According to ωB97X-D3(BJ), the gas-phase reaction HCl + Si(CH3)(OSiH3)3 → CH4 + SiCl(OSiH3)3 (second reactant: a molecular model of a methyl; surface modeled: a low-k organosilicate) has a 298 K reaction entropy at 1 bar of 18.2 J/(mol K) and a vibrational zero-point term in ΔrH of 6.0 kJ/mol.

At the ωB97X-D3(BJ) level, the gas-phase reaction SiCl(CH3)3 + Si(O)(OSiH3)2 → Si(CH3)3(OSiCl(OSiH3)2) (second reactant: a molecular model of a silanone, which is an Si=O; surface modeled: silica) shows a 298 K reaction entropy at 1 bar of -169.4 J/(mol K) and a vibrational zero-point term in ΔrH of 6.3 kJ/mol.

At the ωB97X-D3(BJ) level, the ligand redistribution TiF4(g) + SiCl4(g) → TiClF3(g) + SiCl3F(g) shows a 298 K reaction entropy at 1 bar of 22.8 J/(mol K) and a vibrational zero-point term in ΔrH of 1.0 kJ/mol.

At the ωB97X-D3(BJ) level, the gas-phase silylation reaction ZnCl2 + SiH4 → Zn(SiH3)Cl + HCl shows a 298 K reaction entropy at 1 bar of 16.7 J/(mol K) and a vibrational zero-point term in ΔrH of -3.0 kJ/mol.

According to ωB97X-D3(BJ), the gas-phase reaction MoOF4 + SiH(NH2)3 → MoH(O)F3 + SiF(NH2)3 (second reactant: a molecular model of a hydride on nitride; surface modeled: silicon nitride) has a 298 K reaction entropy at 1 bar of 14.8 J/(mol K) and a vibrational zero-point term in ΔrH of -0.2 kJ/mol.

At the ωB97X-D3(BJ) level, the gas-phase protolysis InF3 + N2H4 → In(NH2NH)F2 + HF shows a 298 K reaction entropy at 1 bar of 1.3 J/(mol K) and a vibrational zero-point term in ΔrH of -8.9 kJ/mol.

At the ωB97X-D3(BJ) level, the gas-phase reaction H2O + Si(CH3)(OSiH3)3 → CH4 + Si(OH)(OSiH3)3 (second reactant: a molecular model of a methyl; surface modeled: a low-k organosilicate) shows a 298 K reaction entropy at 1 bar of 11.0 J/(mol K) and a vibrational zero-point term in ΔrH of 1.1 kJ/mol.

At the ωB97X-D3(BJ) level, the gas-phase abstraction MoH2Cp2 + Cl → MoHCp2 + HCl shows a 298 K reaction entropy at 1 bar of 32.1 J/(mol K) and a vibrational zero-point term in ΔrH of -7.7 kJ/mol.